At the r²SCAN+U shifted to the HSE06 gap level, LaCrTaO6 (space group P-31c) shows a long-wavelength refractive index of 2.11, a high-frequency dielectric constant ε∞ of 4.43, a refractive index at 589 nm of 2.19, a Δn (long-wavelength limit) of 0.085, a birefringence at 589 nm of 0.087 and a direct optical absorption onset E_onset at 1 μm⁻¹ of 2.68 eV.
At the r²SCAN+U shifted to the HSE06 gap level, NiO6RhSr3 (space group R-3c, rhombohedral) shows a long-wavelength refractive index of 2.54, a high-frequency dielectric constant ε∞ of 6.44, a Δn (long-wavelength limit) of 0.826, a birefringence at 589 nm of 1.394, a direct optical absorption onset E_onset at 1 μm⁻¹ of 1.55 eV and a calculated onset energy in excess of the band gap Eg of 0.11 eV.
According to r²SCAN shifted to the HSE06 gap + SOC, Mo3Se8W (space group P-6m2, hexagonal) has a long-wavelength refractive index of 3.57, a high-frequency dielectric constant ε∞ of 12.7, a refractive index at 589 nm of 4.35, a Δn (long-wavelength limit) of 0.744, a birefringence at 589 nm of 1.389 and a direct optical absorption onset E_onset at 1 μm⁻¹ of 1.70 eV.
According to r²SCAN shifted to the HSE06 gap, MgO6Ru2 (space group P-31m, trigonal) has a long-wavelength refractive index of 2.77, a high-frequency dielectric constant ε∞ of 7.67, a refractive index at 589 nm of 3.47, a Δn (long-wavelength limit) of 0.276, a birefringence at 589 nm of 0.231 and a direct optical absorption onset E_onset at 1 μm⁻¹ of 2.02 eV.
According to r²SCAN+rVV10 shifted to the HSE06 gap, C7H12O10PbS (space group P-1, triclinic) has a long-wavelength refractive index of 1.76, a high-frequency dielectric constant ε∞ of 3.11, a refractive index at 589 nm of 1.80, a Δn (long-wavelength limit) of 0.287, a birefringence at 589 nm of 0.333 and a Vd of 24.
At the r²SCAN shifted to the HSE06 gap level, EuO6PbZr2 (space group Imm2, orthorhombic) shows a long-wavelength refractive index of 2.27, a high-frequency dielectric constant ε∞ of 5.17, a refractive index at 589 nm of 2.53, a Δn (long-wavelength limit) of 0.019, a birefringence at 589 nm of 0.022 and a direct optical absorption onset E_onset at 1 μm⁻¹ of 1.94 eV.
According to r²SCAN+rVV10 shifted to the HSE06 gap, C2HO2Br3 (space group C2/c, monoclinic) has a long-wavelength refractive index of 1.79, a high-frequency dielectric constant ε∞ of 3.21, a refractive index at 589 nm of 1.83, a Δn (long-wavelength limit) of 0.112, a birefringence at 589 nm of 0.121 and a Vd of 32.
At the r²SCAN shifted to the HSE06 gap + SOC level, PbBeSiO4 (space group Cm) shows a long-wavelength refractive index of 1.90, a high-frequency dielectric constant ε∞ of 3.61, a refractive index at 589 nm of 1.94, a Δn (long-wavelength limit) of 0.038, a birefringence at 589 nm of 0.047 and a Vd of 29.
At the r²SCAN+rVV10 shifted to the HSE06 gap level, Fr2TlSbBr6 (space group Fm-3m) shows a long-wavelength refractive index of 2.31, a high-frequency dielectric constant ε∞ of 5.35, a refractive index at 589 nm of 2.62, a direct optical absorption onset E_onset at 1 μm⁻¹ of 1.36 eV, a calculated onset energy in excess of the band gap Eg of 0.03 eV and a direct optical absorption onset E_onset at 10 μm⁻¹ of 2.27 eV.
At the r²SCAN shifted to the HSE06 gap level, Ag2HfTeO6 (space group Fm-3m) shows a long-wavelength refractive index of 2.04, a high-frequency dielectric constant ε∞ of 4.17, a refractive index at 589 nm of 2.08, a Vd of 37, a direct optical absorption onset E_onset at 1 μm⁻¹ of 4.57 eV and a calculated onset energy in excess of the band gap Eg of 1.23 eV.
According to r²SCAN shifted to the HSE06 gap, BaCa2Ge3O9 (space group P-1) has a long-wavelength refractive index of 1.75, a high-frequency dielectric constant ε∞ of 3.07, a refractive index at 589 nm of 1.77, a Δn (long-wavelength limit) of 0.022, a birefringence at 589 nm of 0.023 and a Vd of 49.
According to r²SCAN+rVV10 shifted to the HSE06 gap, AsBr6Cs2K (space group Fm-3m, cubic) has a long-wavelength refractive index of 1.95, a high-frequency dielectric constant ε∞ of 3.80, a refractive index at 589 nm of 2.04, a Vd of 13, a direct optical absorption onset E_onset at 1 μm⁻¹ of 3.68 eV and a calculated onset energy in excess of the band gap Eg of 0.00 eV.